First-principles data

Formula & Space group & Theory & Result \\
\hline
triclinic C$_{18}$H$_{28}$CoF$_{6}$O$_{6}$ & P-1 & r2SCAN+rVV10 & electron DOS effective mass 15 m_e; effective density of states in the conduction band at room temperature 1.5e+21 cm⁻³; energy of the next same-spin conduction band above the lowest conduction band 0.14 eV; E$_{CBM}$(opposite spin) − E$_{CBM}$ 0.17 eV; effective mass (holes) 47 m_e; hole DOS mass m$_{dh}$ 9.6 m_e \\
rhombohedral FMgMn$_{5}$O$_{7}$ & R3m & r2SCAN+U & hydrostatic pressure coefficient of the energy gap -9.3 meV/GPa; calculated band gap volume deformation potential 1.34 eV; calculated V(∂E$_{g}$^dir/∂V) 1.33 eV; log-log slope of magnetic moment versus volume 0.17; bulk modulus −V(∂P/∂V) 145 GPa \\
monoclinic FeO$_{6}$SbSr$_{2}$ & P2$_{1}$/c & r2SCAN meta-GGA & T$_{CW}$ -292 K \\
orthorhombic MgO$_{6}$Pd$_{3}$ & Cmmm & r2SCAN meta-GGA & average Bader volume per Mg atom 5.1 Å3; average Bader volume per Pd atom 12.7 Å3; average Bader volume per O atom 11.1 Å3 \\